First-principles data

the Rh-Co-Ga compound Rh$_2$CoGa [P4/mmm] was studied in DFT-r2SCAN, where its density equals 10.55 g/cm3, its formation energy ΔE$_{cp}$ relative to the most competing phases equals 43 meV per atom, its E$_{coh}$ per atom equals 4.96 eV/atom and its electronic density of states at the Fermi level N(E$_F$) equals 0.59 per eV per atom. Within DFT-r2SCAN, CaPO3F [P63mc] is found to have a heat of formation of -3.06 eV/atom. LaTh4Ni4 [Immm] (temperature: 300) was studied in PET-OMat, anharmonic (SCPH), on a structure that the potential relaxed and DFT didn't, where its static ω$_{min}$ in the supercell (SCPH, ML potential, T = 300 K) equals 8 cm⁻¹, its lowest static phonon frequency among unit-cell-doubling modes at 300 K from SCPH using a machine-learning interatomic potential equals 15 cm⁻¹, its degree of anharmonicity σ at 300 K from SCPH with a machine-learning potential equals 0.29, its vibrational contribution to the free energy at 300 K by SCPH with a machine-learned force field (MLFF) equals -70.9 meV per atom and its dynamical stabilization temperature (SCPH, machine-learned potential) equals 0.0 K. the sodium lithium fluoride NaLiF$_2$ [R$\bar{3}$m] was studied in DFT-r2SCAN, where its heat of formation equals -3.02 eV/atom. Within linear response in PBEsol, ThSiI [P$\bar{3}$m1] is found to have an electron-phonon mass enhancement parameter λ of 0.22. the indium nitride In$_{13}$N$_3$ [P3m1] was studied in r2SCAN+rVV10, where its magnetic moment equals 0.00 μB/atom. Within r2SCAN+rVV10, MgAl2GeSb4 [I-4] is found to have a calculated Kane energy E$_P$ of the lowest direct interband transition of 3.27 eV. Within r2SCAN, of the electrons alone, at long wavelengths, the sodium beryllium fluoride NaBe$_2$F$_5$ [P321] is found to have an optical anisotropy Δn of 0.001 and a refractive index of 1.368. Within DFT-r2SCAN, the sodium lutetium germanide NaLuGe [F$\bar{4}$3m] is found to have a heat of formation of -0.40 eV/atom. Within DFT-r2SCAN, B2 ZnSc is found to have a phonon-limited resistivity at 300 K along the most conductive direction (r2SCAN) of 20.48 μΩ-cm. RbB$_2$F$_7$ [P$\bar{1}$] was studied in r2SCAN+rVV10, where its calculated band-gap energy equals 9.04 eV. MgTeCl$_6$ [P$\bar{3}$1m] was studied in an independent-particle absorption spectrum (r2SCAN+rVV10, shifted to G0W0's gap), where its optical birefringence at 230 nm equals 0.546, its refractive index at 230 nm equals 2.86 and its calculated absorption onset relative to the band gap equals 0.05 eV.